Task: estimate the MACE-MPA-0 (machine-learned potential) result for HfZr3Si4 (Pmma, No. 51).
Answer: cell volume per atom 18.1 Å3/atom